Simulation summary

Crystal	Space group	Theory	Result
Ti$_{4}$SiN$_{2}$	Cmcm, orthorhombic	r2SCAN, from the Fermi surface	mean plasma frequency 3.03 eV
Cu$_{2}$Ti$_{3}$VP$_{6}$O$_{24}$	P1, triclinic	r2SCANh	computed least direct gap 0.29 eV; density 3.36 g/cm³; energy above competing phases 16 meV/atom